DFT results

formula	symmetry	system	functional	result
HfZrCN	P3m1, #156	-	SevenNet-l3i5 (machine-learned potential)	volume 12.6 Å³/atom
Ca8BiSb3O2	Amm2, #38	-	PBE	formation energy -1.60 eV/atom
Mo2SSe3	P21/m, #11	free-standing 2D crystal, 2 layers	HSE06@PBE	theoretical smallest direct gap 1.795 eV
Ru2FeSn	Fm-3m	(110) surface, 8.7 Å film	PBEsol	work function 4.66 eV